{"compound": "PbLa", "space_group": "I4₁/amd", "method": "rMS-RPBEl", "D(E) averaged from about 0.2 eV below to about 0.2 eV above EF [states/eV per atom]": 0.683, "avg. Fermi velocity vF [10⁵ m/s]": 5.391}
{"compound": "ZrHf₃C₂Te₂", "space_group": "P3m1", "method": "LDA (VWN)", "D(E) averaged from about 0.2 eV below to about 0.2 eV above EF [states/eV per atom]": 0.234}
{"compound": "SnAlTi₆C₂", "space_group": "Fm-3m", "method": "DFT (PBEsol)", "D(E) averaged from about 0.2 eV below to about 0.2 eV above EF [states/eV per atom]": 0.698}
{"compound": "CrLa₂MgO₆", "space_group": "R-3", "system": "+1.6% biaxial strain in the (0001) plane, other dimensions held", "method": "DFT (PBEsol)", "D(E) averaged from about 0.2 eV below to about 0.2 eV above EF [states/eV per atom]": 0.539, "spin polarisation near the Fermi level [%]": 100, "maximum local spin moment [μ_B]": 1.884, "E_strain [meV/atom]": 6.729, "mean in-plane stress σ∥ (positive = tensile) [GPa]": 5.984}